DFT results

CH3OH* → CH3* + OH* on CH2CHCH2-precovered Ir(111) (2.9 CH2CHCH2/nm²), cell cross-section 1.03 nm^2 | optB88-vdW//rev-vdW-DF2 (remark: the same calculation in rev-vdW-DF2 missed its lab check on clean surfaces' barriers; the program warned about an electronic state; a lower path, on which other bonds change too, may exist) | E_a from the adsorbed reactant: 1.99 eV | reverse activation barrier from the separately adsorbed products: 2.10 eV | energy of the activated complex relative to the reactant in the gas phase: 1.42 eV
bond scission of adsorbed CH2N that gives HCN* and H* on platinum (111) | RPBE//rev-vdW-DF2 | E_a from the adsorbed reactant: 1.11 eV
reaction AlCpCl* → Al(Cp)* + Cl* on Al/Ru-terminated RuAl(110) | optB88-vdW//rev-vdW-DF2 (remark: the same calculation in rev-vdW-DF2 missed its lab check; an adsorbate's ring lies on the surface, and has nearly left its metal; the top lies below the separated reactants or products) | E_a from the adsorbed reactant: 0.43 eV
reaction H2* → 2 H* on Ru(10-15) precovered with 1.8 chd per nm², 1.69 nm² cell, chd: 1,3-cyclohexadiene | r2SCAN+rVV10//rev-vdW-DF2 (remark: the same calculation in rev-vdW-DF2 missed its lab check on clean surfaces' barriers; an adsorbed state may be short-lived; it may split as it lands) | E_a from the adsorbed reactant: 0.00 eV
Al(CH3)Cl* → Al(CH3)* + Cl* step on the (101) face of Al/Cu-terminated θ-CuAl2 | r2SCAN+rVV10//rev-vdW-DF2 (remark: the same calculation in rev-vdW-DF2 missed its lab check) | E_a from the adsorbed reactant: 0.22 eV